Computed values

According to r²SCAN+DMFT at 600 K with a fixed double counting, paramagnetic, with an assumed rate for phonons, FePd4 (space group #87) (remark: sensitive to the assumed scattering) has a Seebeck coefficient S of the paramagnetic phase at T = 600 K from DMFT of 16 uV/K.